Calculated properties

skutterudite EuRu₄P₁₂ by DFT-r2SCAN -> L* value 69, a* coordinate in CIELAB color space 2, color parameter b* -5, metric chroma C*$_{ab}$ 5
Al$_{12}$Pt$_{6}$Sr (R$\bar{3}$m, rhombohedral) by DFT-r2SCAN -> L* value 79, a* coordinate in CIELAB color space 0.00, color parameter b* 0.00, metric chroma C*$_{ab}$ 1